Computed values

[r2SCAN+U] Mo8O23 (P2/c): B/G ratio = 2.00, longitudinal wave velocity = 6.13 km/s, vt = 3.36 km/s, mean sound velocity vm = 3.75 km/s, Debye temperature TD = 459 K, lower limit of lattice thermal conductivity = 1.2 W/(m·K)
[DFT-r2SCAN] RbPdCr2O8 (P-3): conduction-band effective mass = 3.90 m₀
[r2SCAN+rVV10 shifted to the HSE06 gap] CsTaS3 (P63mc): ordinary index no at 589 nm (E ⊥ c) = 2.45, refractive index along the c axis at 589 nm = 3.22
[DFT-r2SCAN] RhPd2Al3 (No. 164): DOS(EF) = 0.42 per eV per atom
[r2SCAN+rVV10] TiHSeBr (R3m): nearest-neighbour Ti–H distance = 1.96 Å, nearest-neighbour Ti–Se distance = 2.57 Å, nearest-neighbour H–Br distance = 2.67 Å
[DFT-r2SCAN] Cs2Co3S4 (No. 72): conduction-band effective mass = 2.50 m₀
[DFT-r2SCAN] NiInBi (No. 216): shear modulus G = 29.6 GPa, Young's modulus E = 79.3 GPa, Poisson's ratio = 0.34, ρ_calc = 9.78 g/cm³, bulk modulus under hydrostatic loading = 82.0 GPa, elastic anisotropy (universal index) = 0.51
[r2SCAN shifted to the HSE06 gap] Sc2(TeO3)3 (P63/m): ordinary index no at 589 nm (E ⊥ c) = 1.91, refractive index along the c axis at 589 nm = 1.97